Crystal & Symmetry & Case & Theory & Remark & Result & measured \\
\hline
Ba$_2$HfTe$_4$ & #139 & - & DFT-PBEsol & doubtful & density of states N(E) averaged over approximately E$_F$ ± 0.2 eV 0.089 states/eV per atom & - \\
ordered W$_{0.5}$Mo$_{0.5}$ & #65 & (001)-plane biaxial strain: -4.5%, cell clamped out of plane & EAM (force field) & - & strain-induced change in total energy 150.0 meV/atom; mean in-plane normal stress in the tension-positive convention -37.19 GPa & - \\
lanthanum gallium oxide (LaGaO$_3$) & #74 & under uniaxial strain of -0.75% in the [001] direction & DFT-PBE & - & cell length a 5.550 Å; b-axis length 7.891 Å; c-axis length 5.556 Å; density ρ 7.006 g cm⁻³; ⟨d$_{NN}$⟩ 2.078 Å; minimum distance from La to its nearest neighbors 2.376 Å & unstrained LaGaO3 (perovskite, Pnma): density = 7.208 g/cm³ (from unit-cell volume) \\
NaTlZn2F6 & Pmm2 & - & DFT-PBE & - & conduction-band effective mass 0.63 mₑ & - \\
ZrNbSi$_2$ & #26 & - & PET-OMAD-S (machine-learned potential) & - & arithmetic mean of the Voigt and Reuss shear moduli 96.87 GPa; E$_{Hill}$ 240.4 GPa & - \\
Ag$_4$PdNiSn$_2$ & #115 & under +3% shear between [001] and [110] & SCAN & doubtful & density of states at the Fermi level 0.391 states/eV per atom & - \\
ordered PtGe$_{0.5}$Si$_{0.5}$ & #31 & +1% (010) biaxial strain & DFT-PBE & - & density of states at the Fermi level 0.232 states/eV per atom & - \\
ordered Ba$_{0.5}$Sr$_{0.5}$TiS$_3$ & #187 & - & DFT-PBEsol & - & density of states N(E) averaged over approximately E$_F$ ± 0.2 eV 0.240 states/eV per atom & - \\
LaZnPO & #129 & +1% (100) biaxial strain & DFT-r2SCAN & - & conduction-band effective mass 0.26 mₑ & - \\
aluminum orthotantalate (AlTaO$_4$) & #7 & at the lattice parameters of ScTaO$_4$ & DFT-HSE06 & - & calculated smallest direct gap 4.542 eV & - \\
GeSi11 & Cm & +2.4% biaxial strain in the (001) plane & DFT-PBE & - & strain-induced change in total energy 12.96 meV/atom; mean in-plane normal stress in the tension-positive convention 4.054 GPa & - \\
stannic sulfide (SnS$_2$) & - & free-standing 2D crystal, uniaxial Δa/a$_0$ = +1%, with a the shortest lattice vector & DFT-PBEsol & - & E$_{vac}$ − E$_{CBM}$ 5.29 eV & - \\
ordered In$_{0.25}$Ga$_{0.75}$Te & #156 & - & DFT-HSE06 & - & calculated band-gap energy 0.68 eV & - \\
cubic caesium lead bromide & #221 & - & DFT (LDA) & doubtful: it includes the strain energy of another functional's geometry & formation energy per atom -1.49 eV/atom & - \\
Li2CuN & P3m1 & +3% uniaxial strain along [11-20] & DFT-PBEsol & - & average volume per atom 10.9 Å3/atom & - \\
CuZn$_3$SbO$_6$ & #167 & - & MACE-MPA-0 (machine-learned potential) & - & average volume per atom 12.5 Å3/atom & - \\